{"compound": "rhombohedral barium telluride Ba3Te2", "space_group": "R-3m", "method": "r²SCAN+rVV10", "interband ε2 (0.5 eV)": 11, "interband ε2 (0.75 eV)": 4.2, "interband ε2 (1 eV)": 3.6, "interband ε2 (1.25 eV)": 2.5, "interband ε2 (1.5 eV)": 2.7, "interband ε2 (2 eV)": 1.1}
{"compound": "rhombohedral Rb2Pt(OH)6", "space_group": "R-3", "method": "DFT-r2SCAN", "electron mass (in the ab plane) [m_e]": 1.3, "electron mass (along c) [m_e]": 0.96}
{"compound": "Na2TlGdI6", "space_group": "C2", "method": "r²SCAN+rVV10", "mean Bader charge (Na) [e]": 0.86, "mean Bader charge (Tl) [e]": 0.62, "mean Bader charge (Gd) [e]": 1.89, "mean Bader charge (I) [e]": -0.71}
{"compound": "monoclinic Cu2HfTe2S", "space_group": "C2/m", "method": "r²SCAN shifted to the HSE06 gap", "calculated onset above band gap [eV]": 0.20, "onset of direct absorption at 10 per μm [eV]": 1.99, "direct absorption at 589 nm [per μm]": 13, "efficiency of an ideal solar cell 0.5 μm thick by direct absorption [%]": 25.8}
{"compound": "tetragonal magnesium titanium oxide MgTi2O4", "space_group": "I41/a", "method": "r²SCAN+U", "electrons per atom (filled shells, Ti 3d)": 2.1, "band centre from the valence band top (filled shells, Ti 3d) [eV]": -3.41, "electrons per atom (filled shells, O 2p)": 5.1, "band centre from the valence band top (filled shells, O 2p) [eV]": -5.02}
{"compound": "monoclinic C10H10Br2Cl4N2O2U", "space_group": "C2/m", "method": "r²SCAN+rVV10", "field gradient Vzz (O) [×10²¹ V/m²]": -0.34, "field gradient's asymmetry (O)": 0.03, "quadrupole coupling size (O) [MHz]": 0.208, "highest NQR line (O) [MHz]": 0.062, "field gradient Vzz (Br) [×10²¹ V/m²]": 78.1, "field gradient's asymmetry (Br)": 0.21}
{"compound": "tetragonal intermetallic FeCo5In4", "space_group": "P4/mmm", "method": "DFT-r2SCAN", "mean Bader charge (Fe) [e]": 0.31, "mean Bader charge (Co) [e]": -0.28, "mean Bader charge (In) [e]": 0.28}
{"compound": "LiTlReCl6", "space_group": "P-31c", "method": "DFT-HSE06", "calculated band gap [eV]": 2.8}
{"compound": "PaMo5O16", "space_group": "P2", "method": "r²SCAN+U", "energy above hull [meV/atom]": 0.0, "density [g/cm³]": 5.43, "formation energy with spin-orbit coupling [eV/atom]": -2.285}
{"compound": "hexagonal intermetallic Ta4Co3", "space_group": "P6/mmm", "method": "DFT-r2SCAN", "states at the Fermi level [per eV per atom]": 1.01}
{"compound": "tetragonal intermetallic Ca2PtZn7", "space_group": "P-4m2", "method": "DFT-r2SCAN", "shear modulus [GPa]": 20.1, "Young's modulus [GPa]": 55.1, "Poisson ratio": 0.37, "density [g/cm³]": 6.65, "hydrostatic bulk modulus [GPa]": 69.5, "universal anisotropy index": 1.2}
{"compound": "cubic MoF6", "method": "r²SCAN+rVV10", "field gradient Vzz (Mo) [×10²¹ V/m²]": 0.00, "field gradient Vzz (F) [×10²¹ V/m²]": 3.70, "field gradient's asymmetry (F)": 0.00}
{"compound": "Cu3Te2S", "space_group": "Cmcm", "method": "DFT-r2SCAN", "interband ε2 (3 eV)": 4.5, "interband ε2 (5 eV)": 9.1}
{"compound": "tetragonal intermetallic Sr5Au3", "space_group": "I4/mcm", "method": "DFT-r2SCAN", "plasma frequency [eV]": 2.25, "rms Fermi velocity [×10⁵ m/s]": 3.44, "resistivity times mean free path [×10⁻¹⁶ Ω m²]": 36.3, "lowest plasma frequency [eV]": 2.08, "highest plasma frequency [eV]": 2.33, "resistivity times mean free path along best axis [×10⁻¹⁶ Ω m²]": 34.0}
{"compound": "tetragonal gadolinium iridium aluminum germanide Gd2IrAl4Ge2", "space_group": "I4/mmm", "method": "DFT-r2SCAN", "magnetic moment [μB per atom]": 0.0}
{"compound": "monoclinic lithium zinc hydride Li4ZnH6", "space_group": "Cc", "method": "DFT-r2SCAN", "r2SCAN gap without the coupling [eV]": 4.63}